First-principles data

An O atom (bonded to 1 In and 2 Ga at 1.85 to 2.14 Å) in a-InGaO (In:Ga = 1:1) (quenched sample no. 3, free of defects) was studied in r²SCAN (remark: such values missed their lab check; a learned potential made the glass), where its ¹⁷O QCC (C_Q) equals 5.71 MHz and its asymmetry parameter of the nuclear quadrupole interaction equals 0.38.
Within LAK on r²SCAN geometries, an O atom (bonded to 2 In and 1 Ga; 2.67 Å from the defect) at interstitial H (charge +1; as a hydroxyl; nearest metals In at 2.6 Å, In at 2.7 Å, Zn at 2.7 Å, Zn at 2.8 Å and Zn at 3.0 Å) in amorphous phase of In-Ga-Zn-O with 2:1:2 cation stoichiometry (remark: such values missed their lab check; a learned potential made the glass) is found to have a ¹⁷O QCC (C_Q) of 5.42 MHz.
Within HSE06 on r²SCAN geometries, an O atom (bonded to 3 Ga; 3.84 Å from the defect) at interstitial H (charge +1; as a hydroxyl; nearest metals Ga at 2.3 Å, Ga at 2.4 Å, In at 2.6 Å, Ga at 3.0 Å and Ga at 3.0 Å) in amorphous InGaZnO4 (cooled at 3 K/ps) (remark: such values missed their lab check; a learned potential made the glass) is found to have a ¹⁷O QCC (C_Q) of 4.94 MHz.
An O atom (bonded to 4 Zn; 3.17 Å from the defect) at interstitial H (charge +1; as a hydroxyl; nearest metals Zn at 2.3 Å, Zn at 2.4 Å, Zn at 2.4 Å, In at 2.5 Å and Zn at 2.6 Å) in amorphous phase of In-Ga-Zn-O with 1:1:4 cation stoichiometry was studied in r²SCAN (remark: such values missed their lab check; a learned potential made the glass; includes a lasting rearrangement of the glass; the sign means little, as η is near 1), where its ¹⁷O QCC (C_Q) equals -2.27 MHz and its asymmetry parameter of the nuclear quadrupole interaction equals 0.91.
Within r²SCAN, an O atom (bonded to 4 In; 3.77 Å from the defect) at interstitial H (charge -1; as a hydroxyl; nearest metals Ga at 2.4 Å, Ga at 2.7 Å, In at 2.7 Å, Ga at 2.8 Å and Ga at 3.1 Å) in amorphous phase of In-Ga-Zn-O with 2:1:1 cation stoichiometry (remark: such values missed their lab check; a learned potential made the glass; the structure isn't a minimum in HSE06; it may ionize in a larger cell; metals trap two of the electrons, and in HSE06 such forms are almost never as stable as charge +1) is found to have a ¹⁷O QCC (C_Q) of -2.26 MHz and an asymmetry parameter of the nuclear quadrupole interaction of 0.72.
An O atom (bonded to 1 Ga and 2 Zn; 2.78 Å from the defect) at interstitial H (charge +1; as a hydroxyl; nearest metals Zn at 2.5 Å, Zn at 2.7 Å, In at 2.7 Å, Zn at 2.7 Å and Ga at 2.8 Å) in amorphous phase of In-Ga-Zn-O with 1:3:6 cation stoichiometry was studied in HSE06 on r²SCAN geometries (remark: such values missed their lab check; a learned potential made the glass; includes a lasting rearrangement of the glass), where its ¹⁷O QCC (C_Q) equals 6.33 MHz.
An O atom (bonded to 1 Ga and 3 Zn; 3.24 Å from the defect) at an O vacancy holding one H (charge +1; as H on metal; the missing O was bonded to 2 Ga and 1 Zn; nearest metals Ga at 1.7 Å, Zn at 2.9 Å, Ga at 3.0 Å, Zn at 3.4 Å and Zn at 3.4 Å) in a-GaZnO (Ga:Zn = 1:2) was studied in r²SCAN (remark: such values missed their lab check; a learned potential made the glass), where its ¹⁷O QCC (C_Q) equals 3.21 MHz and its asymmetry parameter of the nuclear quadrupole interaction equals 0.31.
An O atom (bonded to 3 In; to 3 In and 1 Zn without the defect; 2.76 Å from the defect) at an O vacancy holding two H (charge 0; as two H on metals; the missing O was bonded to 1 In and 2 Zn; nearest metals Zn at 2.2 Å, In at 2.2 Å, Zn at 2.4 Å, In at 2.9 Å and Zn at 3.2 Å) in amorphous In-Ga-Zn oxide (In:Ga:Zn = 2:1:3) was studied in HSE06 on r²SCAN geometries (remark: such values missed their lab check; a learned potential made the glass), where its ¹⁷O QCC (C_Q) equals 5.50 MHz.
Within HSE06 on r²SCAN geometries, an O atom (bonded to 2 In and 2 Ga; 3.60 Å from the defect) at interstitial H (charge +1; as a hydroxyl; nearest metals In at 2.4 Å, In at 2.6 Å, In at 2.7 Å, Zn at 2.7 Å and In at 3.1 Å) in amorphous phase of In-Ga-Zn-O with 4:1:1 cation stoichiometry (remark: such values missed their lab check; a learned potential made the glass) is found to have a ¹⁷O QCC (C_Q) of 4.20 MHz.
An O atom (bonded to 2 In and 1 Ga at 1.84 to 2.13 Å) in amorphous phase of In-Ga-Zn-O with 4:2:3 cation stoichiometry (quenched sample no. 1, free of defects) was studied in HSE06 on r²SCAN geometries (remark: such values missed their lab check; a learned potential made the glass), where its ¹⁷O QCC (C_Q) equals 4.96 MHz.
Within r²SCAN, an O atom (bonded to 3 In; 2.92 Å from the defect) at an O vacancy holding one H (charge +1; as H on metal; the missing O was bonded to 4 In; nearest metals In at 2.0 Å, In at 2.5 Å, In at 2.6 Å, In at 3.0 Å and In at 3.7 Å) in glassy In$_{2}$O$_{3}$ (remark: such values missed their lab check; a learned potential made the glass) is found to have a ¹⁷O QCC (C_Q) of 5.67 MHz and an asymmetry parameter of the nuclear quadrupole interaction of 0.40.
Within LAK on r²SCAN geometries, an O atom (bonded to 2 In and 2 Zn; 2.79 Å from the defect) at interstitial H (charge -1; as H on metal; nearest metals Zn at 1.6 Å, Zn at 1.8 Å, In at 2.6 Å, In at 2.8 Å and Zn at 3.2 Å) in amorphous In-Zn oxide (In:Zn = 1:1) (remark: such values missed their lab check; a learned potential made the glass; usually not the lowest form at this charge; includes a lasting rearrangement of the glass) is found to have a ¹⁷O QCC (C_Q) of 2.61 MHz.